{"compound": "intermetallic Fe₂Co₂Al₇", "space_group": "R3̄m", "method": "r²SCAN", "E_f [eV per atom]": -0.12}
{"compound": "RbAg₂FeV₂O₈", "space_group": "P3̄", "method": "r2SCAN+U", "E_f [eV per atom]": -1.84}
{"compound": "ZnSnAsP", "space_group": "Cc", "method": "r2SCAN+rVV10", "E_f [eV per atom]": -0.26}
{"compound": "BaCaCoN2", "space_group": "P4/nmm", "method": "r²SCAN", "E_f [eV per atom]": -0.63}
{"compound": "strontium copper fluoride (Sr₂CuF₆)", "space_group": "Cmce", "method": "r2SCAN+U", "E_f [eV per atom]": -3.47}
{"compound": "manganese arsenide (Mn₃As)", "space_group": "Cmcm", "method": "r²SCAN", "E_f [eV per atom]": -0.28}
{"compound": "magnesium manganese oxide (Mg₆MnO₈)", "space_group": "Fm3̄m", "method": "r2SCAN+U", "E_f [eV per atom]": -2.85}
{"compound": "Rb2AsCl5", "space_group": "P21/c", "method": "r2SCAN+rVV10", "E_f [eV per atom]": -1.62}
{"compound": "nickel oxide (Ni₆O₇)", "space_group": "P1̄", "method": "HSE", "E_f [eV per atom]": -1.30}
{"compound": "CaIrF6", "space_group": "R-3", "method": "r²SCAN", "E_f [eV per atom]": -2.64}
{"compound": "Cu₂SiSe₃", "space_group": "Cc", "method": "r2SCAN+rVV10", "E_f [eV per atom]": -0.34}
{"compound": "mercury beryllium selenide (Hg₃BeSe₄)", "space_group": "I4̄2m", "method": "r2SCAN+rVV10", "E_f [eV per atom]": -0.39}